Computed values

Task: estimate the RPBE ΔSCF on r2SCAN+rVV10 geometries result for a surface W atom (bonded to 10 W, and to Cl and Ti of the adsorbate; 0.1 Å above the adsorbate-free surface's top heavy atom; one of 2 alike) beside the adsorbed product of the step TiCl2* → TiCl* + Cl* (earlier: TiCl4 dissociates at its bond to Cl, then the fragment gives Cl to the face) on clean (110) surface of tungsten (coverage 0.88 × 10¹⁴ cm⁻²) (remark: its lab check passed, but had no case like this; the product may have lower forms).
Answer: W 4f7/2 binding energy (referenced to the Fermi level, calibrated to one measured line) 31.30 eV and W 4f7/2 binding energy shift relative to the substrate peak -0.09 eV